{"compound": "Cl-for-O substitution in amorphous Ga-Zn oxide with 1 Ga to every 5 Zn", "system": "mean over 4 sites with 2 Zn around the defect's anion, Fermi level at the conduction band minimum, against ½Cl2 and ½O2", "method": "HSE06", "remark": "a learned potential made the glass; not checked against measurements; some of its traps are shallow in r2SCAN, and may ionise in a larger cell", "formation energy at charge -1 [eV]": 2.20}
{"compound": "SiO2 (amorphous, dried, strained and exposed Si, free OH: 1.4/nm²)", "system": "surface O atom (bonded to H and Si; 0.8 Å below the adsorbate-free surface's top heavy atom) beside reacted acetylacetone (enol) (split into C5H7O2 (on Si) and H (on O)), surface coverage 0.69 nm⁻²", "method": "r²SCAN+rVV10", "remark": "one small patch, and a learned potential made the glass; the surface is metastable, as it has a lower form; other products may be lower", "bonded O–H distance [Å]": 0.96, "bonded O–Si distance [Å]": 1.62}
{"compound": "the reaction Mo(NH2)(CO)2* → Mo(NH2)(CO)* + CO* on Mo/N-terminated β-Mo2N(001)", "method": "optB88-vdW//rev-vdW-DF2", "remark": "the same calculation in rev-vdW-DF2 missed its lab check; the surface itself rearranges", "forward activation barrier from the adsorbed reactant [eV]": 0.96}
{"compound": "gas-phase reaction [Bi(OiPr)3]2 → 2 Bi(OiPr)3", "method": "ωB97M(2)//PBE0-D3(BJ)", "remark": "not checked against measurements", "reaction enthalpy for dissociation at 298 K [kJ mol⁻¹]": 83.4}
{"compound": "contact between the (111) face of face-centered cubic copper and the (112) face of Pt2Si in space group I4/mmm", "system": "bottom-to-top order, 16:4 surface-cell match, maximum strain 2.4%, 10° twist between close-packed rows of successive crystals", "method": "LAK + Landauer transport", "remark": "the same calculation in r2SCAN missed its lab check on sharp joins of pure metals; an idealized interface", "specific resistance [fΩ m²]": 1.02, "average electron reflection coefficient, incident from the bottom Cu [%]": 57.6, "mean reflection probability, electrons incident from upper Pt2Si [%]": 38.9, "ballistic Landauer conductance per unit area [×10¹⁵ S/m²]": 0.4728}
{"compound": "clean Mo(110)", "system": "surface Mo atom (bonded to 10 Mo, and to C and Co of the adsorbate; level with the adsorbate-free surface's top heavy atom) beside the adsorbed product of the step CoCp(CO)2 → Co(C5H5)(CO)* + CO*, surface coverage 0.89 nm⁻²", "method": "r²SCAN ΔSCF on r²SCAN+rVV10 geometries", "remark": "its lab check passed, but had no case like this; the product may have lower forms", "Mo 3d5/2 BE (vs. EF, one-point calibration to experiment) [eV]": 227.85, "Mo 3d5/2 binding energy shift relative to the substrate peak [eV]": -0.05, "initial-state contribution to the Mo 3d5/2 core-level shift relative to the substrate peak [eV]": -0.01, "final-state contribution to the Mo 3d5/2 core-level shift relative to the substrate peak [eV]": -0.04}
{"compound": "gaseous Ti(vinyl)(NMe2)3", "method": "PBE0-D3(BJ)", "dipole moment [D]": 1.54, "HOMO energy, E_HOMO [eV]": -6.20, "calculated ε_LUMO − ε_HOMO [eV]": 5.44, "zero-point correction [kJ mol⁻¹]": 750.9, "S°_298 [J/(mol K)]": 579, "calculated harmonic wavenumber of the strongest IR absorption band [cm^-1]": 2975}
{"compound": "LaPdSb", "space_group": "P63/mmc", "system": "r2SCAN structure", "method": "PBEsol + Boltzmann transport with a constant relaxation time", "remark": "the same calculation in r2SCAN missed its lab check on Hall coefficients for a constant mean free path; without dispersion, so weakly bound layers or chains may lie too far apart; so anisotropic that a polycrystal's value can lie far from the mean", "ordinary RH at 295 K (H ∥ a, low-field limit, negative if electron-like) [×10⁻¹⁰ m³/C]": 121, "ordinary weak-field Hall coefficient at 295 K with the field along the c axis (negative for electron-like carriers) [×10⁻¹⁰ m³/C]": 146, "direction-averaged initial slope dρ_H/dB of the ordinary Hall resistivity at 295 K (negative if electron-like) [×10⁻¹⁰ m³/C]": 129}
{"compound": "regular Si-O bond near the interface of Si4O5N2 on Si(001)", "system": "0.7 Å into the Si from interface 1, total charge 0, reaction: Si-O + H2 → Si-H + H-O", "method": "HSE06", "remark": "one path at one site in one model; not checked against measurements", "initial-state energy, EIS, with the lone neutral site and H2 in the gas phase as the energy zero [eV]": 0.55, "energy at the top of the minimum-energy path relative to the unreacted neutral site and isolated H2 [eV]": 1.72, "energy of the final state with respect to the neutral site plus free H2 [eV]": 0.35}
{"compound": "a-InGaZnO (In:Ga:Zn = 2:1:1)", "system": "O atom (bonded to 3 In and 1 Zn; 3.10 Å from the defect) at an O vacancy holding two H (charge 0; as two H on metals; the missing O was bonded to 2 In and 2 Zn; nearest metals Zn at 2.0 Å, In at 2.1 Å, In at 2.2 Å, Zn at 2.5 Å and Zn at 3.4 Å)", "method": "LAK on r²SCAN geometries", "remark": "such values missed their lab check; a learned potential made the glass", "¹⁷O QCC (C_Q) [MHz]": 1.30}
{"compound": "w-AlN:B with B at 8.33% of cation sites", "system": "(0001) thin film, in-plane biaxial strain -1%, one Al44B4N48 quasirandom supercell, homogeneous ferroelectric switching along the path through the planar h-BN-like configuration", "method": "PBEsol", "spontaneous polarization Ps (half the switched charge along c) [μC/cm2]": 142.6}
{"compound": "hcp Co", "system": "vacancy-assisted diffusion of substitutional Zn on Co sites, path: the lowest for long-range travel within one plane", "method": "RPBE", "migration barrier Em [eV]": 0.91}
{"compound": "Si0.5Ge0.5(100)-2×1 surface with one hydrogen atom bonded to each end of every dimer", "system": "reaction Si-H* + SiH4 → Si-SiH3* + H2, 1.22 nm² supercell", "method": "r²SCAN+rVV10", "remark": "this method missed its lab check on barriers; one random arrangement of the alloy; other bonds change too", "ΔE‡ (from the adsorbed state) [eV]": 2.30, "transition-state energy relative to the separated reactants [eV]": 2.10}
{"compound": "aqueous conversion of [Fe(NO3)2(H2O)4]⁺ (octahedral, sextet, ligand bound by 2 O) to [Fe(NO3)2(H2O)4]⁺ (dodecahedral, sextet, ligand bound by 4 O)", "system": "ligand, in any protonation state: nitrate", "method": "LC-ωPBE-D3(BJ)/SMD//B3LYP-D4 with no outer waters", "remark": "not checked against measurements", "standard free energy change ΔG° at 25 °C [kJ mol⁻¹]": 9.4}
{"compound": "a Ga vacancy near the interface of pseudomorphic Al0.5Ga0.5N on GaN(0001)", "system": "6.0 Å into the Al0.5Ga0.5N from interface 2, the N face, (000-1), of GaN against Al0.5Ga0.5N, at a site bonded to 4 N, Fermi level at the VBM of GaN, against α-Ga", "method": "HSE06", "remark": "one site in one model; a broken-symmetry spin state; a hybrid's energy for a metal is a doubtful reference; not checked against measurements", "formation energy of the defect with charge q = +1 [eV]": 7.35}
{"compound": "product complex of the gas-phase protolysis Mo(CH2CHCH2)Cp(CO)2 + HCl → MoCpCl(CO)2 + CH3CHCH2", "system": "spin multiplicity 1", "method": "r²SCAN-D4//ωB97X-D3(BJ)", "remark": "not checked against measurements", "enthalpy relative to the separated reactants at 298 K [kJ mol⁻¹]": -73.4}
{"compound": "Si(100)-(2×1):OH,H (one pair per dimer, OH confined to one side of the dimer row)", "system": "reaction O-[C3H9Si]* + MoO2Cl2 → O-MoOCl2(O[C3H9Si])* at a full inhibitor layer of (dimethylamino)trimethylsilane (bound by SiMe3(NMe2) + H* → SiC3H9* + C2H7N; 3.4 per nm²), less one molecule per cell,, 1.18 nm² surface unit cell, gas-phase pressure of 10 Pa", "method": "transition-state theory on HSE06-D3(BJ)//r²SCAN+rVV10", "remark": "not checked against measurements; with estimated vibrations", "log10 of the surface reaction rate constant relative to the adsorbed state, k in s⁻¹, T = 400 °C": -0.3}
{"compound": "reaction CoCp2* + H* → Co(Cp)* + CpH* on Al/Co-terminated CoAl(110)", "method": "harmonic transition-state theory on rev-vdW-DF2", "remark": "this method missed its lab check on barriers; the program warned about an electronic state; the path may rise further; a lower path, on which other bonds change too, may exist; only an estimate, as no saddle converged", "log10 of the forward rate constant in s⁻¹ at 200 °C, per site at unit coverages": -3.1, "log10 of the forward rate constant in s⁻¹ at 300 °C, per site at unit coverages": -0.3, "log10 of the forward rate constant in s⁻¹ at 400 °C, per site at unit coverages": 1.7}
{"compound": "a 3-layer stack of InSe in AbbA CaaC AbbA stacking", "system": "sites lettered from the bottom, anions in capitals, doped by two symmetric gates, carriers at 300 K, atoms held fixed", "method": "LDA", "remark": "not checked against measurements", "carrier density in layer 1 from the bottom normalized to the total of 0.3×10¹³ holes/cm²": 0.26, "carrier density in layer 2 from the bottom normalized to the total of 0.3×10¹³ holes/cm²": 0.48, "carrier density in layer 3 from the bottom normalized to the total of 0.3×10¹³ holes/cm²": 0.26, "n_1/n_tot (layers numbered from the bottom) at electron doping n_tot = 0.3×10¹³ cm⁻²": 0.33, "n_2/n_tot (layers numbered from the bottom) at electron doping n_tot = 0.3×10¹³ cm⁻²": 0.34, "n_3/n_tot (layers numbered from the bottom) at electron doping n_tot = 0.3×10¹³ cm⁻²": 0.33}
{"compound": "(0001)-oriented β-Si3N4 with surface concentrations of 6.0 × 10¹⁴ NH2/cm² and 6.0 × 10¹⁴ NH/cm²", "system": "surface N atom (bonded to H and Si, and to Sn of the adsorbate; accepting an H bond from N, donating an H bond to N; level with the adsorbate-free surface's top heavy atom) beside the adsorbed product of the step N-H* + Sn(NMe2)4 → N-Sn(NMe2)3* + HNMe2, surface coverage 0.67 nm⁻²", "method": "r²SCAN on r²SCAN+rVV10 geometries", "remark": "the product may have lower forms", "atoms-in-molecules (AIM) charge on N in the ground state [e]": -1.75, "Bader charge of N with the core hole (hole charge included) [e]": -1.46}
{"compound": "TiSi2", "space_group": "Cmcm", "system": "H migration by the interstitial mechanism", "method": "r2SCAN", "remark": "not checked against measurements", "migration energy Em within the (010) plane excluding ZPE [eV]": 0.30, "ZPE-corrected diffusion barrier in the (010) plane [eV]": 0.25}
{"compound": "SiO2/Si0.75Ge0.25(001) strained to Si", "system": "O atom (bonded to 1 Si at 1.53 Å; 0.0 Å from the defect's centre; 5.4 Å into the amorphous SiO2 from the interface) at an O dangling bond (backed by one Si) (charge -1; 5.5 Å into the amorphous SiO2 from the interface) in a stack", "method": "PBEsol ΔSCF on HSE06 geometries", "remark": "atoms' shifts narrowly missed their lab check; one small model of the interface; the alloy is an ordered stand-in", "EB(O 1s, with defect) − EB(O 1s, same atom without defect) [eV]": -4.96, "O 1s core-level shift in the initial-state approximation, with respect to the same atom in the absence of the defect [eV]": -4.05, "final-state term of ΔEB(O 1s) relative to the same atom in the defect-free model [eV]": -0.91}
{"compound": "TaSi2(10-10) slab", "space_group": "P6422", "system": "outer planes as cut: Ta2/Si/Si2/Ta at depths of 0.0/0.8/1.4/2.1 Å", "method": "rev-vdW-DF2", "remark": "not checked against measurements", "work function φ [eV]": 4.3, "experiment": "TaSi2 (P6222): work function 4.71 eV (298 K)"}
{"compound": "Zn-Si co-doped h-BN-like AlN (8.33% Zn, 8.33% Si of cation sites), constrained to be planar", "system": "εxx = εyy = +2% referred to the wurtzite phase's (0001) plane, one SQS realization, Al40Zn4Si4N48", "method": "LDA", "remark": "not checked against measurements", "lattice parameter a [Å]": 3.146, "c-axis length [Å]": 4.310}
{"compound": "monoclinic ZrO2", "space_group": "P21/c", "system": "interstitial H next to interstitial O, charge 0, spin 1/2, about C1 symmetry, nucleus: H with 1 O at 0.97 Å and 1 Zr at 2.54 Å, part of the defect, 2.31 Å from the atom with the most spin", "method": "HSE06", "remark": "this charge is never the stable one", "¹H isotropic hyperfine coupling constant [MHz]": -18.0, "axial component b of the ¹H hyperfine tensor (with A∥ = a + 2b) [MHz]": 13.7, "local spin population from Voronoi analysis [electrons]": 0.002, "local s-channel spin population (PAW-sphere projection) [electrons]": -0.004, "p-projected spin magnetization within the atom's PAW sphere [electrons]": 0.002}
{"compound": "WRh3", "space_group": "P63/mmc", "method": "HSE06", "remark": "not checked against measurements; this method has a lower state, which isn't used", "areal ballistic conductance for transport normal to the (0001) plane [×10¹⁵ S/m²]": 0.757, "areal ballistic conductance for transport normal to the (10-10) plane [×10¹⁵ S/m²]": 0.580, "areal ballistic conductance for transport normal to the (11-20) plane [×10¹⁵ S/m²]": 0.571, "areal ballistic conductance for transport normal to the (10-11) plane [×10¹⁵ S/m²]": 0.742, "mean ballistic G/A, averaged over all planes [×10¹⁵ S/m²]": 0.684}
{"compound": "a-InGaZnO (In:Ga:Zn = 2:2:1)", "system": "In atom (bonded to 5 O; 3.27 Å from the defect) at interstitial H (charge -1; as a hydroxyl; nearest metals Zn at 2.5 Å, In at 2.7 Å, Zn at 2.7 Å, In at 3.0 Å and Ga at 3.1 Å)", "method": "LAK on r²SCAN geometries", "remark": "such values missed their lab check, which had only other elements; a learned potential made the glass; metals trap two of the electrons, and in HSE06 such forms are almost never as stable as charge +1", "indium-115 quadrupolar coupling C_Q [MHz]": 124}
{"compound": "the gas-phase ion-pair formation e⁻ + CHBr3 → CBr3⁺ + H⁻ + e⁻", "method": "r²SCAN-D4//ωB97X-D3(BJ)", "remark": "not checked against measurements", "minimum energy thermochemically required for the reaction at 0 K [eV]": 10.83}
{"compound": "H2O on Si-terminated tetragonal WSi2(112)", "method": "optB88-vdW//rev-vdW-DF2", "remark": "the same calculation in rev-vdW-DF2 missed its lab check on binding energies", "free energy of adsorption with harmonic vibrational contributions at 200 °C and 10 Pa [eV]": 0.66, "free energy of adsorption with harmonic vibrational contributions at 300 °C and 10 Pa [eV]": 0.87, "free energy of adsorption with harmonic vibrational contributions at 400 °C and 10 Pa [eV]": 1.08}
{"compound": "cubic InP", "space_group": "F-43m", "system": "substitutional Cl impurity at the P site, q = +2, defect density 1×10²⁰ cm⁻³, without phonon-carrier scattering", "method": "HSE06 (partly with r²SCAN force constants) + T-matrix and Boltzmann transport", "remark": "the same calculation in r2SCAN missed its lab check on dopants that give free carriers; the defect's scattering is probably a little low", "kL (T = 200 K) [W/(m·K)]": 28.5, "kL (T = 400 K) [W/(m·K)]": 16.4, "kL (T = 600 K) [W/(m·K)]": 11.8}
{"compound": "Sc(CH3C(O)CHC(CH2)O)(acac)2 adsorbed on Sc/Si-terminated ScSi(010) (axes c < a < b)", "system": "acac: acetylacetonate", "method": "rev-vdW-DF2", "remark": "the program warned about an electronic state", "d_max(C-O) within the adsorbate [Å]": 1.40}
{"compound": "Zn/W co-doped tetragonal ZrO2 (P42/nmc) with 3.12% Zn and 3.12% W on the cation sites", "system": "zero stress, one Zr30ZnWO64 special quasirandom structure (SQS)", "method": "PBEsol", "remark": "not checked against measurements", "minimum pseudocubic lattice parameter [Å]": 5.068, "middle pseudocubic lattice parameter [Å]": 5.070, "longest pseudocubic lattice parameter [Å]": 5.206}